Simulation summary

Compound  Space group  System  Method  Maximum distance from Ge to its first-shell neighbors [Å]  ε$_{zz}$ (z normal to the (100) plane) [%]
LuGe$_{2}$  Cmmm  (100) in-plane biaxial strain of +2%  r2SCAN  3.021  -1.274
ordered ZnGe$_{0.5}$Si$_{0.5}$N$_{2}$  P2$_{1}$  (100) in-plane biaxial strain of +4.5%  PBE  1.921  -2.471